Computed values

| formula | symmetry | theory | result |
|---|---|---|---|
| Ca2Mg3Al | No. 166 | DFT-PBEsol | resistivity ρ at 300 K 15.2 μΩ cm |
| wurtzite beryllium monosulfide | - | PET-MAD-S 1.6 (machine-learned potential) | volume per atom 14.5 Å3/atom |